First-principles data

Compound	Symmetry	System	Theory	Remark	Algebraically smallest eigenvalue of P_ij, the elastic dipole tensor, in the -1 charge state with E_F at the valence-band edge (positive if the crystal expands) [eV]	Elastic dipole P_mid (intermediate eigenvalue, positive for outward expansion of the crystal), charge -1, E_F = VBM [eV]	Highest principal component of the elastic dipole tensor, P_max (charge state -1, Fermi level at the valence band maximum, positive for expansion of the host) [eV]
4H-SiC	P63mc	interstitial Rh, in its lowest form at each charge	hybrid DFT (HSE06)	not checked against measurements	22.7	22.7	27.4